Computed values

r2SCAN meta-GGA predicts that Ni2Be4Si in P63mc has a mean Bader charge (Ni) of -1.71 e, a mean Bader charge (Be) of 1.52 e and a mean Bader charge (Si) of -0.52 e. r2SCAN meta-GGA predicts that Cs2PbO3 in Cmcm has a mean Bader charge (Cs) of 0.84 e, a mean Bader charge (Pb) of 1.91 e and a mean Bader charge (O) of -1.20 e. r2SCAN meta-GGA predicts that grandidierite MgAl3SiO6(BO3) has a mean Bader charge (Mg) of 1.77 e, a mean Bader charge (Al) of 2.59 e, a mean Bader charge (Si) of 3.33 e, a mean Bader charge (B) of 2.43 e and a mean Bader charge (O) of -1.70 e. r2SCAN+rVV10 predicts that KSn2Se4 (potassium tin selenide) in Cm has a mean Bader charge (K) of 0.84 e, a mean Bader charge (Sn) of 1.17 e and a mean Bader charge (Se) of -0.79 e. r2SCAN meta-GGA predicts that La2MnRh3Ge4 (lanthanum manganese rhodium germanide) in P-4m2 has a mean Bader charge (La) of 1.55 e, a mean Bader charge (Mn) of 0.59 e, a mean Bader charge (Rh) of -0.69 e and a mean Bader charge (Ge) of -0.40 e. r2SCAN meta-GGA gives Ba2PbF8 (barium lead fluoride) in Cm a mean Bader charge (Ba) of 1.74 e, a mean Bader charge (Pb) of 2.51 e and a mean Bader charge (F) of -0.75 e. r2SCAN meta-GGA gives the Y-Zn compound Y6Zn23 in Fm-3m a mean Bader charge (Y) of 1.50 e and a mean Bader charge (Zn) of -0.37 e. r2SCAN meta-GGA predicts that praseodymium orthotantalate in P2_1/c has a mean Bader charge (Pr) of 2.28 e, a mean Bader charge (Ta) of 3.03 e and a mean Bader charge (O) of -1.33 e. r2SCAN meta-GGA gives Th2N2Po in I4/mmm a mean Bader charge (Th) of 2.34 e, a mean Bader charge (N) of -1.74 e and a mean Bader charge (Po) of -1.21 e. r2SCAN meta-GGA gives Fr2Pb(NO3)2Cl2 in I4_1/amd a mean Bader charge (Fr) of 0.92 e, a mean Bader charge (Pb) of 1.41 e, a mean Bader charge (N) of 0.89 e, a mean Bader charge (Cl) of -0.74 e and a mean Bader charge (O) of -0.59 e. r2SCAN meta-GGA predicts that LiYCu2P2 in P-3m1 has a mean Bader charge (Li) of 0.86 e, a mean Bader charge (Y) of 1.80 e, a mean Bader charge (Cu) of 0.04 e and a mean Bader charge (P) of -1.37 e. r2SCAN+rVV10 predicts that C13H10O3 in P-1 has a mean Bader charge (C) of 0.23 e, a mean Bader charge (H) of 0.06 e and a mean Bader charge (O) of -1.18 e. r2SCAN+rVV10 gives AgIn3Sn2Se8 (silver indium tin selenide) in R3m a mean Bader charge (Ag) of 0.35 e, a mean Bader charge (In) of 1.24 e, a mean Bader charge (Sn) of 1.12 e and a mean Bader charge (Se) of -0.79 e. r2SCAN meta-GGA predicts that Cd2ScPaO6 (cadmium scandium protactinium oxide) in R3 has a mean Bader charge (Cd) of 1.29 e, a mean Bader charge (Sc) of 2.14 e, a mean Bader charge (Pa) of 2.94 e and a mean Bader charge (O) of -1.28 e. r2SCAN meta-GGA predicts that the Ce-Sn compound Ce3Sn5 in Cmcm has a mean Bader charge (Ce) of 1.31 e and a mean Bader charge (Sn) of -0.79 e. r2SCAN+rVV10 predicts that TlBiSiS4 in P2_1/c has a mean Bader charge (Tl) of 0.69 e, a mean Bader charge (Bi) of 1.42 e, a mean Bader charge (Si) of 2.69 e and a mean Bader charge (S) of -1.20 e. r2SCAN meta-GGA gives the Mn-Pd-Au compound MnPdAu2 in I-4m2 a mean Bader charge (Mn) of 1.05 e, a mean Bader charge (Pd) of -0.21 e and a mean Bader charge (Au) of -0.42 e. r2SCAN meta-GGA gives MgSnGe2O6 in C2/c a mean Bader charge (Mg) of 1.77 e, a mean Bader charge (Sn) of 1.46 e, a mean Bader charge (Ge) of 2.49 e and a mean Bader charge (O) of -1.37 e. r2SCAN+U gives KNaUF6 (potassium sodium uranium fluoride) in P-3 a mean Bader charge (K) of 0.90 e, a mean Bader charge (Na) of 0.91 e, a mean Bader charge (U) of 2.91 e and a mean Bader charge (F) of -0.79 e. r2SCAN+rVV10 predicts that C10H14B2Cl4CuN2O4 in P-1 has a mean Bader charge (N) of -1.37 e, a mean Bader charge (H) of 0.34 e, a mean Bader charge (Cu) of 1.01 e, a mean Bader charge (B) of 2.31 e, a mean Bader charge (C) of 0.08 e and a mean Bader charge (O) of -1.44 e. r2SCAN+rVV10 predicts that Ta2RuTe4 (tantalum ruthenium telluride) in P-1 has a mean Bader charge (Ru) of -0.34 e, a mean Bader charge (Ta) of 1.19 e and a mean Bader charge (Te) of -0.51 e. r2SCAN meta-GGA gives HoPtSi (holmium platinum silicide) in Pnma a mean Bader charge (Ho) of 1.68 e, a mean Bader charge (Pt) of -1.76 e and a mean Bader charge (Si) of 0.08 e. r2SCAN meta-GGA gives TaV5C6 in C2/m a mean Bader charge (Ta) of 2.07 e, a mean Bader charge (V) of 1.61 e and a mean Bader charge (C) of -1.68 e. r2SCAN+rVV10 predicts that Y6PtTe5 (yttrium platinum telluride) in C2/m has a mean Bader charge (Y) of 1.72 e, a mean Bader charge (Pt) of -3.08 e and a mean Bader charge (Te) of -1.45 e.